DFT results

Compound  Symmetry  Functional  Result
CoMnV4O12  No. 1  r²SCAN+U  √⟨u²⟩ per Cartesian component for Co at 298 K 0.089 Å; √⟨u²⟩ per Cartesian component for Mn at 298 K 0.092 Å; √⟨u²⟩ per Cartesian component for V at 298 K 0.091 Å; √⟨u²⟩ per Cartesian component for O at 298 K 0.121 Å
CdAl4P4Se  No. 160  DFT-r2SCAN  √⟨u²⟩ per Cartesian component for Cd at 298 K 0.128 Å; √⟨u²⟩ per Cartesian component for Al at 298 K 0.089 Å; √⟨u²⟩ per Cartesian component for P at 298 K 0.085 Å; √⟨u²⟩ per Cartesian component for Se at 298 K 0.110 Å
Sr2SnS4  Ama2  r²SCAN+rVV10  √⟨u²⟩ per Cartesian component for Sr at 298 K 0.133 Å; √⟨u²⟩ per Cartesian component for Sn at 298 K 0.100 Å; √⟨u²⟩ per Cartesian component for S at 298 K 0.116 Å
AgIn2PSe2  No. 119  r²SCAN+rVV10  √⟨u²⟩ per Cartesian component for Ag at 298 K 0.222 Å; √⟨u²⟩ per Cartesian component for In at 298 K 0.126 Å; √⟨u²⟩ per Cartesian component for P at 298 K 0.119 Å; √⟨u²⟩ per Cartesian component for Se at 298 K 0.148 Å
SrAg2SnS4  No. 23  DFT-r2SCAN  √⟨u²⟩ per Cartesian component for Ag at 298 K 0.159 Å; √⟨u²⟩ per Cartesian component for Sr at 298 K 0.141 Å; √⟨u²⟩ per Cartesian component for Sn at 298 K 0.106 Å; √⟨u²⟩ per Cartesian component for S at 298 K 0.122 Å
Hg3CdS4  No. 31  r²SCAN+rVV10  √⟨u²⟩ per Cartesian component for Hg at 298 K 0.197 Å; √⟨u²⟩ per Cartesian component for Cd at 298 K 0.152 Å; √⟨u²⟩ per Cartesian component for S at 298 K 0.144 Å
ZnInON  No. 26  DFT-r2SCAN  √⟨u²⟩ per Cartesian component for Zn at 298 K 0.087 Å; √⟨u²⟩ per Cartesian component for In at 298 K 0.079 Å; √⟨u²⟩ per Cartesian component for O at 298 K 0.085 Å; √⟨u²⟩ per Cartesian component for N at 298 K 0.082 Å
BiSnBS4  No. 4  r²SCAN+rVV10  √⟨u²⟩ per Cartesian component for Bi at 298 K 0.125 Å; √⟨u²⟩ per Cartesian component for Sn at 298 K 0.140 Å; √⟨u²⟩ per Cartesian component for B at 298 K 0.117 Å; √⟨u²⟩ per Cartesian component for S at 298 K 0.131 Å
AgCuHgGeSe4  No. 82  r²SCAN+rVV10  √⟨u²⟩ per Cartesian component for Ag at 298 K 0.192 Å; √⟨u²⟩ per Cartesian component for Cu at 298 K 0.155 Å; √⟨u²⟩ per Cartesian component for Hg at 298 K 0.179 Å; √⟨u²⟩ per Cartesian component for Ge at 298 K 0.106 Å; √⟨u²⟩ per Cartesian component for Se at 298 K 0.129 Å
MgCdSe2  No. 156  r²SCAN+rVV10  √⟨u²⟩ per Cartesian component for Mg at 298 K 0.132 Å; √⟨u²⟩ per Cartesian component for Cd at 298 K 0.145 Å; √⟨u²⟩ per Cartesian component for Se at 298 K 0.126 Å
Ag2CuInS4  No. 82  DFT-r2SCAN  √⟨u²⟩ per Cartesian component for Ag at 298 K 0.153 Å; √⟨u²⟩ per Cartesian component for Cu at 298 K 0.132 Å; √⟨u²⟩ per Cartesian component for In at 298 K 0.131 Å; √⟨u²⟩ per Cartesian component for S at 298 K 0.128 Å
CdZnTe2  No. 160  r²SCAN+rVV10  √⟨u²⟩ per Cartesian component for Cd at 298 K 0.155 Å; √⟨u²⟩ per Cartesian component for Zn at 298 K 0.138 Å; √⟨u²⟩ per Cartesian component for Te at 298 K 0.128 Å
Y(HCO2)3  No. 160  DFT-r2SCAN  √⟨u²⟩ per Cartesian component for Y at 298 K 0.073 Å; √⟨u²⟩ per Cartesian component for H at 298 K 0.196 Å; √⟨u²⟩ per Cartesian component for C at 298 K 0.100 Å; √⟨u²⟩ per Cartesian component for O at 298 K 0.107 Å
Te2Se  No. 186  r²SCAN+rVV10  √⟨u²⟩ per Cartesian component for Te at 298 K 0.133 Å; √⟨u²⟩ per Cartesian component for Se at 298 K 0.130 Å
3R-NbS2  R3m  r²SCAN+rVV10  √⟨u²⟩ per Cartesian component for Nb at 298 K 0.077 Å; √⟨u²⟩ per Cartesian component for S at 298 K 0.084 Å
V2OF5  No. 1  r²SCAN+U  √⟨u²⟩ per Cartesian component for V at 298 K 0.071 Å; √⟨u²⟩ per Cartesian component for O at 298 K 0.095 Å; √⟨u²⟩ per Cartesian component for F at 298 K 0.106 Å
Cu2HgSiTe2S2  No. 5  DFT-r2SCAN  √⟨u²⟩ per Cartesian component for Cu at 298 K 0.132 Å; √⟨u²⟩ per Cartesian component for Hg at 298 K 0.146 Å; √⟨u²⟩ per Cartesian component for Si at 298 K 0.092 Å; √⟨u²⟩ per Cartesian component for Te at 298 K 0.100 Å; √⟨u²⟩ per Cartesian component for S at 298 K 0.101 Å
KSn(SO4)F  No. 2  DFT-r2SCAN  √⟨u²⟩ per Cartesian component for K at 298 K 0.147 Å; √⟨u²⟩ per Cartesian component for Sn at 298 K 0.128 Å; √⟨u²⟩ per Cartesian component for S at 298 K 0.122 Å; √⟨u²⟩ per Cartesian component for O at 298 K 0.161 Å; √⟨u²⟩ per Cartesian component for F at 298 K 0.143 Å
AuGeAs  No. 5  DFT-r2SCAN  √⟨u²⟩ per Cartesian component for Au at 298 K 0.083 Å; √⟨u²⟩ per Cartesian component for Ge at 298 K 0.084 Å; √⟨u²⟩ per Cartesian component for As at 298 K 0.082 Å
Cu2AuInS4  No. 121  DFT-r2SCAN  √⟨u²⟩ per Cartesian component for Cu at 298 K 0.128 Å; √⟨u²⟩ per Cartesian component for Au at 298 K 0.191 Å; √⟨u²⟩ per Cartesian component for In at 298 K 0.120 Å; √⟨u²⟩ per Cartesian component for S at 298 K 0.118 Å
Ga2AlSb3  No. 119  r²SCAN+rVV10  √⟨u²⟩ per Cartesian component for Ga at 298 K 0.110 Å; √⟨u²⟩ per Cartesian component for Al at 298 K 0.109 Å; √⟨u²⟩ per Cartesian component for Sb at 298 K 0.102 Å
CdZn2S3  Cc  DFT-r2SCAN  √⟨u²⟩ per Cartesian component for Cd at 298 K 0.118 Å; √⟨u²⟩ per Cartesian component for Zn at 298 K 0.108 Å; √⟨u²⟩ per Cartesian component for S at 298 K 0.097 Å
Cr2TiO4  No. 141  r²SCAN+U  √⟨u²⟩ per Cartesian component for Cr at 298 K 0.093 Å; √⟨u²⟩ per Cartesian component for Ti at 298 K 0.082 Å; √⟨u²⟩ per Cartesian component for O at 298 K 0.104 Å
Mg2MnWO6  R3  r²SCAN+U  √⟨u²⟩ per Cartesian component for Mg at 298 K 0.076 Å; √⟨u²⟩ per Cartesian component for Mn at 298 K 0.076 Å; √⟨u²⟩ per Cartesian component for W at 298 K 0.057 Å; √⟨u²⟩ per Cartesian component for O at 298 K 0.076 Å